Task: estimate the r²SCAN+rVV10 result for amorphous Al56Zr39Ta5 oxide (remark: a learned potential made the glass).
Answer: mean Born charge of Al 2.98 e, mean Born charge of O -2.19 e, mean Born charge of Ta 5.27 e and mean Born charge of Zr 4.84 e

Q: What does HSE06 give for Sb_W in O₇₅W₂₅ glass (remark: this method failed its lab check; a learned potential made the glass)?
A: The standard deviation of the (0/-1) charge transition level above the VBM across sites is 0.72 eV, the standard deviation of the (-1/-2) charge transition level above the VBM across sites is 0.29 eV, the standard deviation of the (-2/-3) charge transition level above the VBM across sites is 0.77 eV and the standard deviation of the (-1/-3) charge transition level above the VBM across sites is 0.48 eV.